Simulation summary

Task: estimate the r²SCAN result for a (11-20)-oriented Au2Cd3 surface (P-3m1).
Answer: work function 4.3 eV

Task: estimate the r²SCAN result for MnAl2 (I4/mmm).
Answer: density 4.27 g/cm³ and cohesive energy 3.69 eV/atom

Q: What does r2SCAN+U give for Lu24Cu7TiO48 (P1) (remark: the magnetic order is undecided)?
A: The net moment is 0.0 μB/atom.

Task: estimate the r²SCAN result for Ti2Ge (P-62m).
Answer: elongation of the equilibrium shape 1, flatness of the equilibrium shape 1.12, mean surface energy of the equilibrium shape 2.054 J/m², formation energy of a 5 nm particle -0.411 eV per atom and sphericity of the equilibrium shape 0.96